DFT results

monoclinic ZrO2 in P2_1/c, La incorporated on the Zr sublattice, charge +2, spin 3/2, about C1 symmetry, nucleus: Zr with 7 O at 2.03 to 2.33 Å, 5.72 Å from the atom with the most spin
functional: DD-PBE0 on HSE06 geometries
remark: a lower, rearranged state exists; the isotropic part lacks core polarization
Zr-91 spin-dipolar hyperfine constant A_dip (A∥ = A_iso + 2A_dip): -1.44 MHz